Calculated properties

Formula, Space group, Case, Theory, Calculated bandgap [eV]
WTaC2, Imm2, with the lattice vectors of TaWN2, HISS, 0.0
SnInAg2, P2_1/m, -, PBEsol, 0.0